Computed values

HfAgZn, slab cut parallel to the (11-20) plane, thickness ≈ 9 Å, In substituted for the outermost Ag
functional: DFT (PBEsol)
density of electronic states g(E) within roughly 0.2 eV on either side of the Fermi level: 0.553 states/eV per atom

Ta<sub>2</sub>W<sub>2</sub>Mo (10-11) surface in R-3m, 11.3 Å slab
functional: EAM (force field)
surface energy per unit area: 2.9 J m⁻²

CoPt<sub>3</sub> in Pm-3m
functional: PBEsol+DMFT
largest paramagnetic-state d-shell local moment at long times: 1.762 μB
largest equal-time local magnetic moment of any d shell: 1.986 μB

ZrCo<sub>4</sub>Ge<sub>6</sub> (001) surface in I-42m, 4.3 Å slab
functional: r2SCAN+rVV10
vacuum work function: 5.1 eV

T2-Ta<sub>5</sub>B<sub>2</sub>Si, B<sub>i</sub><sup>0</sup> defect, 32 atoms per supercell, pure elements as reference
functional: hybrid DFT (HSE06)
remark: doubtful: it includes the strain energy of another functional's geometry
E<sub>form</sub>: 2.1 eV

ZnAl2O4 spinel in Fd-3m, V substituting for Al, 1 in 8
functional: DFT (r2SCAN)
M<sub>tot</sub> per cell: 2 μB
largest single-site spin moment (m<sub>max</sub>): 1.634 μB

Zr<sub>2</sub>Ti<sub>3</sub>Si<sub>4</sub> in P2<sub>1</sub>/c
functional: TM
density of electronic states g(E) within roughly 0.4 eV on either side of the Fermi level: 0.620 states/eV per atom

YRu<sub>2</sub>GeSi (100) surface in I4mm, 4.2 Å slab
functional: r2SCAN+rVV10
remark: doubtful: it includes the strain energy of another functional's geometry
surface energy per unit area: 2.4 J m⁻²

MgZrAg in P4/nmm, (101) surface, 12.6 Å film
functional: DFT (r2SCAN)
mean nearest-neighbour (NN) spacing: 2.876 Å
slab thickness d between the centres of the outermost atoms: 11.85 Å
shortest interatomic distance: 2.776 Å

Zr<sub>6</sub>FeAs<sub>2</sub> in P31m
functional: hybrid DFT (HSE06)
density of electronic states g(E) within roughly 0.4 eV on either side of the Fermi level: 0.651 states/eV per atom

Zr<sub>2</sub>NbIn, slab cut parallel to the (110) plane, thickness ≈ 12 Å, Al substituted for the outermost In
functional: DFT (r2SCAN)
vacuum work function: 4.2 eV

ZrSHBr in R3m, sheet, 1 layer
functional: DFT (LDA)
remark: doubtful
VBM depth below vacuum: 6.8 eV

La2FeZnC in P4/mmm, Ga substituting for Zn, 1 in 6
functional: PBEsol+DMFT
largest paramagnetic-state d-shell local moment at long times: 0.660 μB
largest equal-time local magnetic moment of any d shell: 1.925 μB

Ti<sub>5</sub>C<sub>3</sub>P<sub>2</sub> in R-3m, P<sub>C</sub><sup>0</sup> defect (site 2 of 2), 40 atoms per supercell, pure elements as reference
functional: PET-OMAD-S (machine-learned potential)
E<sub>form</sub>: 0.6 eV

lutetium pyrosilicate in C2/m, Li<sub>Si</sub> defect, substituted fraction x = 1/6
functional: r2SCAN+D3(BJ)
ΔE<sub>sub</sub>: 11.1 eV

CoPdSb<sub>2</sub> (10-10) surface in P-3m1, 17.1 Å slab
functional: r2SCAN+rVV10
vacuum work function: 4.8 eV

NaBC in P-6m2
functional: HSEsol
elastic stiffness constant C<sub>44</sub>: 50.43 GPa
Hill-averaged Poisson ratio: 0.184
longitudinal wave velocity of the polycrystalline aggregate: 10.58 km s⁻¹
polycrystalline transverse sound velocity: 6.581 km s⁻¹
Debye temperature from elastic constants: 1026 K

dimolybdenum carbide (110) surface in Pnnm, 10.4 Å slab
functional: DFT (PBEsol)
surface energy per unit area: 3.1 J m⁻²

Sr2TiTaO6 in Fm-3m, neutral Ti vacancy, 40-atom cell
functional: EV93
density of electronic states g(E) within roughly 0.4 eV on either side of the Fermi level: 0.001 states/eV per atom

MnFeCo<sub>5</sub> in P2/m
functional: hybrid DFT (HSE06)
remark: doubtful: it includes the strain energy of another functional's geometry
alloy formation enthalpy from the R-3m parent compounds Mn<sub>2</sub>Co<sub>5</sub> and Fe<sub>2</sub>Co<sub>5</sub>: -3.847 meV per atom

Fe<sub>11</sub>Si<sub>5</sub> in Pm-3m
functional: DFT (PBEsol)
density of electronic states g(E) within roughly 0.4 eV on either side of the Fermi level: 0.774 states/eV per atom
near-E<sub>F</sub> spin polarization: 39.67 %
largest single-site spin moment (m<sub>max</sub>): 2.562 μB

Sc8Se6Te5S in Pm
functional: HSE06+D3
atomic volume: 27 A^3/atom

Co<sub>3</sub>AlSi<sub>5</sub> in C2/c
functional: DFT (PBEsol)
Debye temperature from elastic constants: 507.8 K

rocksalt americium phosphide (110) surface, 11.9 Å slab
functional: DFT (PBEsol)
surface energy per unit area: 1.4 J m⁻²

Zr<sub>4</sub>Pd<sub>3</sub>PtGe<sub>4</sub> in Pm
functional: DFT (PBEsol)
density of electronic states g(E) within roughly 0.4 eV on either side of the Fermi level: 0.306 states/eV per atom
alloy formation enthalpy from the Pnma parent compounds ZrPtGe and ZrPdGe: -2.633 meV per atom

D019 Ti<sub>3</sub>Sn in P6<sub>3</sub>/mmc, Ag<sub>Sn</sub> defect, 8.33% Ag-doped
functional: vdW-DF3-opt1
remark: doubtful: the average over energy may be far from the value at the Fermi level itself, and can even change the other way
density of electronic states g(E) within roughly 0.4 eV on either side of the Fermi level: 1.244 states/eV per atom

HfNb5C3N3 in P3m1, neutral N vacancy (site 1 of 3), 48-atom cell
functional: DFT (r2SCAN)
mean radial shift ⟨Δr⟩ of the defect's first neighbours (negative if inward): 0.003 Å
maximum host-atom displacement Δr<sub>max</sub>: 0.081 Å

PdSnSe<sub>2</sub> in R-3m
functional: DFT (r2SCAN)
calculated VBM–CBM gap: 0.0 eV

InGa<sub>3</sub>AlP<sub>3</sub>As<sub>2</sub> in C222
functional: PET-OMAD-S (machine-learned potential)
arithmetic mean of the Voigt and Reuss shear moduli: 36.54 GPa
Young's modulus E in the Hill approximation: 93.29 GPa
max. Γ phonon freq. (computed cell): 381.3 cm^-1
alloy formation enthalpy from the I-4m2 parent compounds In<sub>4</sub>AlP<sub>3</sub>As<sub>2</sub> and Ga<sub>4</sub>AlP<sub>3</sub>As<sub>2</sub>: 9.219 meV per atom
Hill-averaged Poisson ratio: 0.277
empirical-model Hv: 5.518 GPa

Fe2Co3Ni2 in R3m, (11-20) surface, 6.2 Å film
functional: optPBE-vdW
remark: doubtful: it includes the strain energy of another functional's geometry
surface energy per unit area: 2.4 J m⁻²

purple plague (AuAl<sub>2</sub>), (311) surface, 16.3 Å slab
functional: PET-OMat-S (machine-learned potential)
surface energy per unit area: 1.3 J m⁻²

Y<sub>2</sub>CI<sub>2</sub>, Hf<sub>Y</sub> defect in a sheet, substituted fraction x = 1/14
functional: DFT (r2SCAN)
ΔE<sub>sub</sub>: 0.6 eV